Computed values

amorphous HfO2 with 6.7 OH per nm², (cyclopentadienyl)trimethoxohafnium adsorbed on a full inhibitor layer of (dimethylamino)trimethylsilane (bound by SiMe3(NMe2) + H* → SiC3H9* + C2H7N; 2.5 per nm²), less one molecule per cell,, 1.19 nm² cell by HSE06-D3(BJ)//r²SCAN+rVV10 (remark: not checked against measurements; one patch of a glass that a learned potential made) -> molecular adsorption energy (negative if bound) -1.68 eV
bare Ru(0001), reaction AlHMe2 → AlCH4* + CH2* + H* (in which further bonds part too; AlHMe2 = hydridodimethylaluminium), 1.01 nm² cell by RPBE//r²SCAN+rVV10 (remark: not checked against measurements) -> reaction energy (from the separated reactants to the adsorbed products) -2.30 eV
bare (110) face of tungsten, reaction AlEt3 → AlEt2* + Et* (AlEt3 = triethylaluminium) at a full inhibitor layer of aniline (bound by aniline → C6H6N* + ½ H2; 2.7 per nm²), 1.48 nm² slab cell, gas phase at 10 Pa by transition-state theory on rev-vdW-DF2//r²SCAN+rVV10 (remark: not checked against measurements; an unconfirmed saddle; the product can fall back, so it assumes a further step that takes 1 s; with estimated vibrations) -> log10 of the net rate per site in s⁻¹, ignoring competing reactions (150 °C) -21.6, log10 of the net rate per site in s⁻¹, ignoring competing reactions (250 °C) -20.5, log10 of the net rate per site in s⁻¹, ignoring competing reactions (350 °C) -19.7
amorphous SiO2 film surface with an areal OH density of 4.1/nm², reaction O-H* + SiH2I2 → O-SiHI2* + H2 at a full inhibitor layer of (dimethylamino)trimethylsilane (bound by SiMe3(NMe2) + H* → SiC3H9* + C2H7N; 2.8 per nm²), less one molecule per cell,, simulation cell cross-section 1.45 nm² by HSE06-D3(BJ)//r²SCAN+rVV10 (remark: not checked against measurements; a higher saddle may lie on the way; an unconfirmed saddle; one patch of a glass that a learned potential made; the slab has a lower form) -> transition-state energy (relative to the separated reactants) 1.22 eV, activation barrier (from the adsorbed state) 1.92 eV, shift of the transition-state energy by the inhibitor (inhibited less uninhibited surface, each at its best site) 0.70 eV
TiN(111), with a full layer of O in the places of the next N, and H on one O in three, carrying the product of Ru(chd)(CO)3 → Ru(chd)(CO)2* + CO, reaction Ru(chd)(CO)2* + H2 → Ru(chd)(CO)2(H2) (which leaves the surface), 0.93 nm² cell by r²SCAN+rVV10 -> Bader charge of the reacting O atom at the transition state -1.24 e, Bader charge of the reacting Ru atom at the transition state 0.74 e
bare (110) face of molybdenum, reaction CHO2* + H2 → HCOOH + H* at a full inhibitor layer of HCOOH (bound by HCOOH → CHO2* + ½ H2; 7.2 per nm²), 1.54 nm² slab cell, gas phase at 10 Pa by transition-state theory on rev-vdW-DF2//r²SCAN+rVV10 (remark: r2SCAN+rVV10 missed its lab check on layers' densities and losses; a lower path may exist; the saddle may be that of another motion) -> Arrhenius activation energy of the reaction from the adsorbed state (250 °C) 1.58 eV, log10 of the rate constant of the reaction from the adsorbed state in s⁻¹ (250 °C) -3.9, log10 of the reverse rate constant in s⁻¹ (250 °C) 4.7, log10 of the reaction probability per collision (250 °C) -16.9
bare amorphous Al2O3 substrate, reaction [C6H6N]* + Ru(tmm)(CO)3 → [C6H6N]Ru(tmm)(CO)2* + CO (Ru(tmm)(CO)3 = tricarbonyl(trimethylenemethane)ruthenium) at a full inhibitor layer of aniline (bound by aniline → C6H6N* + H*; 2.7 per nm²), 1.11 nm² slab cell, gas phase at 10 Pa by transition-state theory on r²SCAN+rVV10 (remark: not checked against measurements; an unconfirmed saddle; one patch of a glass that a learned potential made; with estimated vibrations) -> log10 of the net rate per site in s⁻¹, ignoring competing reactions (150 °C) -15.0, log10 of the net rate per site in s⁻¹, ignoring competing reactions (250 °C) -12.0, log10 of the net rate per site in s⁻¹, ignoring competing reactions (350 °C) -10.0
bare (111) face of copper, reaction [C3H7O]* + Hf(NMe2)4 → NMe2* + [C3H7O]Hf(NMe2)3 (Hf(NMe2)4 = tetrakis(dimethylamido)hafnium) at a full inhibitor layer of isopropanol (bound by iPrOH → C3H7O* + ½ H2; 3.4 per nm²), less one molecule per cell,, 1.48 nm² slab cell, gas phase at 10 Pa by transition-state theory on r²SCAN+rVV10 (remark: not checked against measurements; with estimated vibrations) -> Arrhenius activation energy of desorption of the gaseous product (250 °C) 1.02 eV, log10 of the prefactor of desorption of the gaseous product in s⁻¹ (250 °C) 21.5, log10 of the rate constant of desorption of the gaseous product in s⁻¹ (250 °C) 11.7
native oxide of molybdenum, modeled as amorphous MoO3 with 4.1 OH per nm², reaction C4H9S* + H2O → BuSH + OH* at a full inhibitor layer of butanethiol (bound by BuSH + OH* → C4H9S* + H2O; 4.1 per nm²), simulation cell cross-section 1.46 nm² by rev-vdW-DF2//r²SCAN+rVV10 (remark: r2SCAN+rVV10 missed its lab check on layers' densities and losses; from a constrained structure, not a true saddle; one patch of a glass that a learned potential made) -> activation barrier (from the adsorbed state) 1.31 eV, transition-state energy (relative to the separated reactants) 0.89 eV
hydroxylated wz-ZnO(0001) slab with a bridging OH surface density of 5.6 nm⁻², reaction Ru(EtCp)2 → Ru(EtCp)* + EtCp* (Ru(EtCp)2 = bis(ethylcyclopentadienyl)ruthenium), simulation cell cross-section 1.08 nm² by rev-vdW-DF2//r²SCAN+rVV10 (remark: r2SCAN+rVV10 missed its lab check on barriers; crowded by its periodic images; the polar slab has an unscreened field; the saddle covers only part of the step) -> activation barrier (from the adsorbed state) 1.63 eV, transition-state energy (relative to the separated reactants) 0.78 eV
bare TiSi2 (C54) (001), reaction C2H5O* → C2H4O + H* at a full inhibitor layer of ethanol (bound by EtOH → C2H5O* + H*; 5.1 per nm²), simulation cell cross-section 1.57 nm² by r²SCAN+rVV10 (remark: the slab has a lower form) -> C-H distance at the transition state (a bond that the reaction breaks) 1.88 Å, lower bound on the transition state's imaginary frequency 284 cm-1
bare Cu(111) versus amorphous SiO2 with 4.1 OH per nm², initial uptake of Co(CO)3(NO) with no inhibitor, precursor at 10 Pa by transition-state theory on rev-vdW-DF2//r²SCAN+rVV10 (no better than guessing on published processes) (remark: this method missed its lab check on sticking probabilities; first steps on ideal surfaces, not a film's selectivity; one patch of a glass that a learned potential made; the limits are for a further step that takes 1 s or no time; the slab has a lower form; this approach missed its lab check on selectivity) -> lower limit of log10 of the uptake rate on Cu(111) over that on SiO2 (150 °C) 11.2, lower limit of log10 of the uptake rate on Cu(111) over that on SiO2 (250 °C) 6.4, lower limit of log10 of the uptake rate on Cu(111) over that on SiO2 (350 °C) 3.2, upper limit of log10 of the uptake rate on Cu(111) over that on SiO2 (150 °C) 14.9, upper limit of log10 of the uptake rate on Cu(111) over that on SiO2 (250 °C) 12.0, upper limit of log10 of the uptake rate on Cu(111) over that on SiO2 (350 °C) 10.0